First-principles data

* Ge(110):H, reaction SiH3CH3(g) + H* → SiH2CH3* + H2(g) (exchange with a surface group; the two bonds swap partners) at a surface Ge atom, A = 1.36 nm² per surface cell: r2SCAN+rVV10 interatomic distance of the newly created Si-Ge bond in the reaction product 2.39 Å
* otherwise hydrogen-covered germanium (001)-(2×1) surface, reaction Si3H8(g) → Si2H5* + SiH3* (dissociative adsorption; Si2H5 goes to the Ge atom and SiH3 to the Sn atom) at neighbouring atoms of two dimers in one row (bare Ge and bare Sn), A = 2.56 nm² per surface cell: r2SCAN+rVV10 interatomic distance of the newly created Si-Ge bond in the reaction product 2.39 Å, interatomic distance of the newly created Si-Sn bond in the reaction product 2.58 Å